Q: What does DFT (PBEsol) give for Ca₂Y₆Ga₃Si (I4mm)?
A: The near-Fermi-level density of states (DOS, window half-width ≈ 0.4 eV) is 0.877 states/eV per atom, the arithmetic mean of the Voigt and Reuss shear moduli is 22.86 GPa, the VRH-averaged elastic modulus E is 58.44 GPa, the second-order elastic constant C11 is 76.45 GPa, the second-order elastic constant C12 is 15.70 GPa and the second-order elastic constant C13 is 38.48 GPa.

Q: What does DFT (PBEsol) give for Ga₄BiSb₃ (P-43m)?
A: The near-Fermi-level density of states (DOS, window half-width ≈ 0.4 eV) is 0.059 states/eV per atom, the arithmetic mean of the Voigt and Reuss shear moduli is 28.34 GPa, the VRH-averaged elastic modulus E is 71.32 GPa, the ω_max(Γ) of the simulation cell is 212.5 cm-1, the mixing energy relative to GaSb and GaBi in the F-43m structure is 5.234 meV/atom and the Voigt-Reuss-Hill Poisson ratio ν_VRH is 0.258.

Task: estimate the r2SCAN+rVV10 result for CrSe₂ (Pa-3).
Answer: near-Fermi-level density of states (DOS, window half-width ≈ 0.4 eV) 0.353 states/eV per atom, near-E_F spin polarization 36.35 % and maximum atom-resolved spin moment 2.805 μB

Task: estimate the MS1 result for Zr₂Co (I4/mcm).
Answer: near-Fermi-level density of states (DOS, window half-width ≈ 0.4 eV) 1.042 states/eV per atom

Q: What does r2SCAN meta-GGA give for La2Cu2Al5Ga (Amm2)?
A: The near-Fermi-level density of states (DOS, window half-width ≈ 0.4 eV) is 0.292 states/eV per atom, the arithmetic mean of the Voigt and Reuss shear moduli is 59.16 GPa, the VRH-averaged elastic modulus E is 144.7 GPa, the ω_max(Γ) of the simulation cell is 332.5 cm-1, the mixing energy relative to LaCuGa₃ and LaCuAl₃ in the I4mm structure is -22.35 meV/atom and the Voigt-Reuss-Hill Poisson ratio ν_VRH is 0.223.

Task: estimate the r2SCAN+rVV10 result for Ta₂NbSnS₈ (Pmm2) (same cell size and shape as Ta₂NbVS₈).
Answer: near-Fermi-level density of states (DOS, window half-width ≈ 0.4 eV) 0.466 states/eV per atom

Task: estimate the DFT-LDA result for La₃Y₃Zn₃Al₂Ga (Imm2).
Answer: near-Fermi-level density of states (DOS, window half-width ≈ 0.4 eV) 0.818 states/eV per atom

Q: What does r2SCAN+rVV10 give for Ca₂Rh₃Ni₂B₄ (Fmmm)?
A: The near-Fermi-level density of states (DOS, window half-width ≈ 0.4 eV) is 0.285 states/eV per atom.

Task: estimate the DFT (PBEsol) result for SbTe2Se3 (Pm).
Answer: near-Fermi-level density of states (DOS, window half-width ≈ 0.4 eV) 0.441 states/eV per atom and ω_max(Γ) of the simulation cell 183.2 cm-1

Task: estimate the DFT-LDA result for Lu₆As₂PSb₃ (C2/m).
Answer: near-Fermi-level density of states (DOS, window half-width ≈ 0.4 eV) 0.192 states/eV per atom

Task: estimate the r2SCAN+rVV10 result for Cd3Zn2Sn (P4/mmm).
Answer: near-Fermi-level density of states (DOS, window half-width ≈ 0.4 eV) 0.320 states/eV per atom

Task: estimate the HSE06 hybrid DFT result for Ta2Nb3HfC6 (P3m1) (on the lattice of Ta2Nb3VC6).
Answer: near-Fermi-level density of states (DOS, window half-width ≈ 0.4 eV) 0.258 states/eV per atom

Task: estimate the r2SCAN meta-GGA result for In₄Al₂N₅As (P3m1).
Answer: near-Fermi-level density of states (DOS, window half-width ≈ 0.4 eV) 0.050 states/eV per atom

Q: What does HISS+SOC give for TaPd2Al (Cmmm)?
A: The near-Fermi-level density of states (DOS, window half-width ≈ 0.4 eV) is 0.454 states/eV per atom.

Task: estimate the SCAN+rVV10 result for Ag4SiGeSe6 (Cm) (on the lattice of Ag4SiGeS6).
Answer: near-Fermi-level density of states (DOS, window half-width ≈ 0.4 eV) 0.065 states/eV per atom

Task: estimate the SCAN result for rock-salt VC.
Answer: near-Fermi-level density of states (DOS, window half-width ≈ 0.4 eV) 0.536 states/eV per atom

Task: estimate the AM05 result for SrAuBi (F-43m).
Answer: near-Fermi-level density of states (DOS, window half-width ≈ 0.4 eV) 0.161 states/eV per atom

Q: What does HSE06 hybrid DFT give for RuRh₂In₃ (P4/mmm)?
A: The near-Fermi-level density of states (DOS, window half-width ≈ 0.4 eV) is 0.236 states/eV per atom and the ω_max(Γ) of the simulation cell is 227.7 cm-1.

Q: What does DFT (PBEsol) give for Mg₃Hg₃S₄Se₂ (P4mm)?
A: The near-Fermi-level density of states (DOS, window half-width ≈ 0.4 eV) is 0.238 states/eV per atom, the arithmetic mean of the Voigt and Reuss shear moduli is 32.06 GPa, the VRH-averaged elastic modulus E is 84.06 GPa, the second-order elastic constant C11 is 127.5 GPa, the second-order elastic constant C12 is 54.98 GPa and the second-order elastic constant C13 is 50.08 GPa.

Task: estimate the MS-B86bl result for Ni₂PdSn (P4/mmm) (remark: doubtful: the average over energy may be far from the value at the Fermi level itself, and can even change the other way).
Answer: near-Fermi-level density of states (DOS, window half-width ≈ 0.4 eV) 0.691 states/eV per atom

Q: What does HISS give for TaWMo₂S₈ (P3m1) ((0001) in-plane biaxial strain of +0.5%)?
A: The near-Fermi-level density of states (DOS, window half-width ≈ 0.4 eV) is 0.148 states/eV per atom.

Q: What does rVV10 give for Nb₃WO₈ (R3m)?
A: The near-Fermi-level density of states (DOS, window half-width ≈ 0.4 eV) is 0.576 states/eV per atom and the ω_max(Γ) of the simulation cell is 689.1 cm-1.

Q: What does DFT-LDA give for Au3Pd (Fmmm)?
A: The near-Fermi-level density of states (DOS, window half-width ≈ 0.4 eV) is 0.347 states/eV per atom.

Task: estimate the DFT-LDA result for Ta3NbCr8 (P-4m2).
Answer: near-Fermi-level density of states (DOS, window half-width ≈ 0.4 eV) 1.112 states/eV per atom

Q: What does HSE06 hybrid DFT give for MgZn₂Be₃As₃H₃ (R3)?
A: The near-Fermi-level density of states (DOS, window half-width ≈ 0.4 eV) is 0.085 states/eV per atom and the ω_max(Γ) of the simulation cell is 1532 cm-1.

Task: estimate the DFT-LDA result for NiSn2Pb2 (Immm).
Answer: near-Fermi-level density of states (DOS, window half-width ≈ 0.4 eV) 0.482 states/eV per atom and ω_max(Γ) of the simulation cell 192.3 cm-1

Q: What does DFT (PBEsol) give for SrCu4Ag (R3m)?
A: The near-Fermi-level density of states (DOS, window half-width ≈ 0.4 eV) is 0.416 states/eV per atom, the arithmetic mean of the Voigt and Reuss shear moduli is 23.61 GPa, the VRH-averaged elastic modulus E is 64.19 GPa, the ω_max(Γ) of the simulation cell is 259.0 cm-1, the Voigt-Reuss-Hill Poisson ratio ν_VRH is 0.360 and the aggregate compressional wave velocity V_P is 3.772 km/s.

Task: estimate the HSE06 hybrid DFT result for Hf₃Ta₅V₄ (I4mm).
Answer: near-Fermi-level density of states (DOS, window half-width ≈ 0.4 eV) 0.890 states/eV per atom and mixing energy relative to Ta₂V and Hf₂V in the P4/nmm structure 44.18 meV/atom

Q: What does r2SCAN-L give for Sn₂GeSi₉ (P3m1) (+2.4% [0001] uniaxial strain)?
A: The near-Fermi-level density of states (DOS, window half-width ≈ 0.4 eV) is 0.131 states/eV per atom, the strain-induced change in total energy is 7.020 meV/atom and the uniaxial tensile stress (negative in compression) is 4.005 GPa.

Task: estimate the DFT-LDA result for Lu₂TaNbSe₈ (C2).
Answer: near-Fermi-level density of states (DOS, window half-width ≈ 0.4 eV) 0.132 states/eV per atom

Q: What does TPSS give for Au₂Ge₂BiSb (Pm)?
A: The near-Fermi-level density of states (DOS, window half-width ≈ 0.4 eV) is 0.461 states/eV per atom.

Q: What does SCAN+rVV10 give for In₃GaAs₂NSb (Cm)?
A: The near-Fermi-level density of states (DOS, window half-width ≈ 0.4 eV) is 0.180 states/eV per atom.